Calculated properties

α-alumina, point defect Li_Al, charge -1, spin 1/2, about C1 symmetry, nucleus: O with 3 Al at 1.79 to 1.90 Å and 1 Li at 1.90 Å, 2.95 Å from the atom with the most spin / DFT-HSE06 / l = 1 component of the spin population in the atom's PAW sphere: 0.017 electrons